Simulation summary

formula	space group	functional	result
MgBeSi2N4	Pc	r²SCAN	density 3.18 g/cm³; cohesive energy 5.56 eV/atom
iron(III) antimonate	Cm	r²SCAN	largest atomic moment 3.91 μB; magnetisation 0.29 T; lead of parallel spins over the best other order -112 meV per magnetic atom